Simulation summary

Within RPBE, diffusive transport of manganese in the bulk of rhodium (remark: the same calculation in r2SCAN missed its lab check) is found to have a migration barrier of the pair of substitutional Mn and a vacancy on Rh sites of 1.67 eV.